Simulation summary

1. Y8CP3S4 (R-3m, #166), neutral Y interstitial (Y_{i}), 32-atom simulation cell: OFR2 DOS within ~0.4 eV of EF 0.368 states/eV per atom
2. BaMg4Ge3 (P4/mmm, #123), neutral Mg-on-Ge antisite defect (Mg_{Ge}) (8-fold site), 32-atom simulation cell: BEEF-vdW DOS within ~0.4 eV of EF 0.238 states/eV per atom
3. Nb3In (P4/mmm, #123), neutral Nb-on-In antisite defect (Nb_{In}), 32-atom simulation cell: r²SCAN+D3(BJ) DOS within ~0.4 eV of EF 0.689 states/eV per atom
4. CrB-type manganese monoboride, C at the B position (C_{B}), x_C = 25%: HSEsol DOS within ~0.4 eV of EF 0.256 states/eV per atom, near-EF spin polarization -18.77 %, net magnetic moment of the simulation cell (spin only) 11.71 μ_B, maximum local spin moment 3.221 μ_B
5. anti-NiAs-type niobium nitride, Cu at the Nb position (Cu_{Nb}), site fraction 1/18: HSE03 DOS within ~0.4 eV of EF 0.192 states/eV per atom
6. Y4Ir7Ge6 (Im-3m, #229): SCAN+rVV10 DOS within ~0.4 eV of EF 0.348 states/eV per atom
7. Mn2CoSb (F-43m), neutral Co-on-Mn antisite (next to 4 Mn and 4 Sb), 32-atom cell: LDA DOS within ~0.4 eV of EF 0.811 states/eV per atom, near-EF spin polarization 54.68 %, maximum local spin moment 2.978 μ_B
8. La2MnIr3 (R-3m, #166), Ru at the Ir position (Ru_{Ir}), site fraction 1/12: r²SCAN+rVV10 DOS within ~0.4 eV of EF 0.660 states/eV per atom, near-EF spin polarization -6.71 %, net magnetic moment of the simulation cell (spin only) 14.09 μ_B, maximum local spin moment 3.710 μ_B
9. SrAu3Sn3 (Pmmn, #59), neutral Au vacancy defect (Vac_{Au}) (6-fold site), 28-atom simulation cell: TM DOS within ~0.4 eV of EF 0.350 states/eV per atom
10. MgTi2Ni3 (P4/mmm, #123): r2SCAN DOS within ~0.4 eV of EF 0.863 states/eV per atom
11. Pd3NiGa4 (R3, #146): HSE06 DOS within ~0.4 eV of EF 0.242 states/eV per atom
12. B2 cobalt monosilicide, Zn at the Co position (Zn_{Co}), x_Zn = 12.5%: r2SCAN DOS within ~0.4 eV of EF 0.506 states/eV per atom, near-EF spin polarization -55.31 %, net magnetic moment of the simulation cell (spin only) 4.199 μ_B, maximum local spin moment 0.798 μ_B